DFT results

- bare (110)-oriented W, band of the skeletal bend at C bonded to two C, N and two W (mixed with the skeletal bend at CH bonded to two C and two W; skeletal bend at CH bonded to two C and W; the highest in wavenumber of 3 such; one mode per cell) at the reacting site after the step aniline → NHPh* + H* (aniline dissociates at a bond to H), 1.1 nm² cell: r2SCAN+rVV10 (remark: not checked against measurements; the product may have lower forms) IR band intensity per simulation cell (electric field along the surface normal) 0.2 km/mol
- hydroxylated monoclinic HfO<sub>2</sub>(-111) slab carrying 2.3 bridging and 2.3 terminal OH groups per square nanometer, band of the Hf-O stretch of OH bonded to Hf (mixed with the motion of the slab's own bonds; one mode per cell) at the reacting site before the step O-H* + Ru(EtCp)(dmpd) → O-Ru(EtCp)* + Hdmpd (dmpd = 2,4-dimethylpentadienyl), 1.3 nm² cell: rev-vdW-DF2 (remark: not checked against measurements; less sure, as it couples to atoms that were held) IR band intensity per simulation cell (electric field along the surface normal) 21 km/mol